SCAN predicts that rhombohedral Fe2Co in R32, #155 has a density of states within about 0.2 eV of the Fermi level of 1.339 states/eV per atom.
DFT-LDA gives rhombohedral Mn2CO in R-3m, #166 a density of states within about 0.2 eV of the Fermi level of 0.517 states/eV per atom, a mean Fermi velocity of 3.232 10⁵ m/s, a spin polarisation near the Fermi level of 1.73 % and a largest spin moment on one atom of 2.479 μB.
r2SCAN+rVV10 gives hexagonal AgIn in P-6m2, #187 (+2% biaxial strain in the (11-20) plane, other dimensions held) a density of states within about 0.2 eV of the Fermi level of 0.274 states/eV per atom and a mean Fermi velocity of 11.80 10⁵ m/s.
DFT-LDA gives a nanosheet of VMoS4 (on the lattice of NbMoS4) a density of states within about 0.2 eV of the Fermi level of 0.462 states/eV per atom.
GGA-PBE gives rhombohedral ReSSe in R3m, #160 (on the lattice of WSSe) a density of states within about 0.2 eV of the Fermi level of 0.885 states/eV per atom and a mean Fermi velocity of 2.735 10⁵ m/s.
GGA-PBEsol predicts that cubic K2AgMnF6 in Fm-3m, #225 has a density of states within about 0.2 eV of the Fermi level of 0.197 states/eV per atom, a spin polarisation near the Fermi level of 100 % and a largest spin moment on one atom of 3.753 μB.
PW91+U gives SrNi2ZrO6 in P4/mmm (at 12 GPa) a density of states within about 0.2 eV of the Fermi level of 0.241 states/eV per atom.
r2SCAN+rVV10 gives rhombohedral Ge2C3 in R3m, #160 (at 8 GPa) a density of states within about 0.2 eV of the Fermi level of 0.149 states/eV per atom.